DFT results

We ran GGA-PBE on a rock-salt SrS(110) slab in Fm3̄m (12.8-Å-thick slab) and found that its IP is 4.14 eV. We ran GGA-PBE on orthorhombic La₂Ni₄SiGe₃ in Amm2 (remark: doubtful) and found that its density of states within about 0.4 eV of the Fermi energy is 0.750 states/eV per atom. When cubic antiperovskite Ba₃NAs is calculated with r²SCAN, the cell volume per atom is 31.7 Å³ per atom. We ran r2SCAN+rVV10 on the (110) surface of B2 RuTi in Pm-3m (6.5 Å film) (remark: doubtful: it includes the strain energy of another functional's geometry) and found that its surface energy σ is 3.13 J/m². We ran LDA on a neutral vacancy on the Si sublattice in cubic CoNi₃Si₈ in Pm3̄m (24-site supercell, all Δμ = 0 relative to the elemental phases) (remark: doubtful: it includes the strain energy of another functional's geometry) and found that its defect formation enthalpy ΔH_f is 1.95 eV. Experimentally, bulk Y2O3 (Ia-3) has a band gap of 5.6 eV (approximate value). When a rhombohedral Y₂O₃(0001) slab in R3̄c (5.0-Å-thick slab) is calculated with PBE0@PBE, the calculated minimum direct band gap is 4.573 eV. We ran GGA-PBE on a Si-on-N substitution in B1 InN (Si doping level: 25%) (remark: doubtful) and found that its density of states within about 0.4 eV of the Fermi energy is 0.477 states/eV per atom. When a cubic BN(110) slab in F4̄3m (10.3-Å-thick slab) is calculated with HSE06@PBE, the IP is 7.56 eV. We ran GGA-PBE on Nb4Se7Te in P3m1 (remark: doubtful) and found that its density of states within about 0.4 eV of the Fermi energy is 0.731 states/eV per atom. We ran r²SCAN on a neutral vacancy on the Sc sublattice (site 4 of 4) in monoclinic YSc₄Al₂N₇ in Cm (42-site supercell, all Δμ = 0 relative to the elemental phases) and found that its defect formation enthalpy ΔH_f is 9.59 eV. When a 2D form of monoclinic TiVS₄ in P2/m (2L) is calculated with PBE+D3(BJ), the mean distance to the closest neighbouring atom is 2.360 angstrom, the vertical height h between the lowest and highest atoms is 8.541 angstrom and the mean interlayer distance is 5.594 angstrom. We ran WC on a rhombohedral BeGeAs₂(112̄0) slab in R3m (7.6-Å-thick slab) and found that its E_vac − E_CBM is 4.72 eV. When a neutral vacancy on the Au sublattice in L12 Pd₃Au in Pm3̄m (supercell size: 32 atoms, chemical potential limit: Au-rich) is calculated with r²SCAN, the defect formation enthalpy ΔH_f is 1.61 eV. We ran PW91 on Co2Ir2C in P4/mmm and found that its magnetization M is 0.81 μB per atom. When tetragonal Sc₂InGaN₄ in I4/mmm is calculated with LAK (remark: doubtful: it includes the strain energy of another functional's geometry), the mixing energy relative to ScInN₂ and ScGaN₂ in the P4/mmm structure is 2.436 meV atom⁻¹. In experiments on GeSb2Te4 (phase not stated), the formation enthalpy is -92 kJ/mol. When rhombohedral GeSb₂Te₄ in R3m is calculated with LDA, the formation energy is -0.10 eV atom⁻¹.